Calculated properties

| formula | space group | functional | remark | E<sub>mix</sub> (ref. GaI<sub>2</sub> and GaBr<sub>2</sub>, both C2/m) [meV atom⁻¹] |
|---|---|---|---|---|
| GaIBr | C2/m | PET-OMat-S+D3(BJ) (machine-learned potential) | doubtful: the cell and its end members may not have kept one structure | 7.083 |